Simulation summary

Task: estimate the optB88-vdW result for a neutral zinc-on-yttrium antisite in Y<sub>2</sub>CoZn (space group Fm-3m, no. 225) (32-atom cell).
Answer: DOS within ~0.4 eV of E<sub>F</sub> 0.775 states/eV per atom, degree of spin polarisation around E<sub>F</sub> -6.35 %, net spin magnetic moment per cell 2.437 μ_B and largest local spin magnetic moment μ<sub>spin</sub> 0.642 μ_B

Q: What does optB86b-vdW give for the neutral calcium vacancy in BaCaCu<sub>2</sub>Si<sub>2</sub> (space group P-3m1, no. 164) (24-atom cell) (remark: doubtful: the average over energy may be far from the value at the Fermi level itself, and can even change the other way)?
A: The DOS within ~0.4 eV of E<sub>F</sub> is 0.660 states/eV per atom.

Q: What does SG4 give for chromium incorporated on the vanadium sublattice in ZrV<sub>4</sub>Mo (space group F-43m, no. 216) (1 in 16)?
A: The DOS within ~0.4 eV of E<sub>F</sub> is 1.233 states/eV per atom.

Task: estimate the DFT-PBEsol result for a neutral gallium interstitial in Ba<sub>8</sub>ZnGa<sub>2</sub> (space group P-1, no. 2) (33-atom cell).
Answer: DOS within ~0.4 eV of E<sub>F</sub> 1.004 states/eV per atom